Simulation summary

When rhombohedral Lu4C2TeSe [R3m, #160] is calculated with r²SCAN+D3(BJ), the energy of formation is -0.74 eV per atom.